Simulation summary

Q: What does r2SCAN give for the (101) surface of Mg4RhCu (I422) (ending in Mg over Rh)?
A: The vacuum work function is 3.7 eV.